Q: What does r2SCAN give for a (100)-oriented surface of MoSb₂O₆ (P-1, no. 2) (Sb termination above O and O)?
A: The outward relaxation of surface Sb atoms relative to the slab center is -0.45 Å.

Task: estimate the r2SCAN+rVV10 result for the neutral V_Bi defect in YbBi₂ (Cmcm, no. 63) (Wyckoff position 4c at (0, 0.74, 0.25), Bi-rich limit).
Answer: unrelaxed formation energy E_f 1.15 eV and total moment difference (final − initial) 0.0 μB

Q: What does HSE06 give for a (10-2)-oriented surface of beta-potassium tetrafluoroargentate(II) (K termination above F and F, from the bulk band edges)?
A: The E_vac − E_VBM is 6.46 eV.

Task: estimate the r2SCAN result for a (101)-oriented surface of Sr₂GaNbO₆ (I4/m, no. 87) (a half-occupied layer of Ga termination above O, from the bulk band edges).
Answer: CBM depth below vacuum 1.24 eV

Task: estimate the r2SCAN result for a (103)-oriented surface of Ag₃Ga₂AlSe₆ (I-4, no. 82) (3 Ag termination above 3 Se, 3 Ag, 3 Se and GaAl₂ and, on the other side, 3 Se termination above 3 Ga).
Answer: avg. surface energy γs 0.36 J m⁻² and average of the principal surface stresses (mean of both faces, tension positive) 0.0 N/m

Task: estimate the r2SCAN with HSE06 band edges result for In on Cd's site in Mg2CdS3 (Fdd2) (remark: further charges may be stable).
Answer: N_unpaired (q = +1) 0.00 and N_unpaired (q = 0) 1

Q: What does r2SCAN give for the (101) surface of YCo2In (Pmma) (ending in Co over In and, on the other side, ending in Y over Co)?
A: The avg. surface energy γs is 1.50 J m⁻² and the average of the principal surface stresses (mean of both faces, tension positive) is 1.7 N/m.

Q: What does r2SCAN give for the Si_Al–Te_As pair in zinc-blende aluminium arsenide (F-43m, no. 216)?
A: The metastable (+2/+1) CTL above the VBM is 1.27 eV and the metastable (+1/0) CTL above the VBM is 0.89 eV.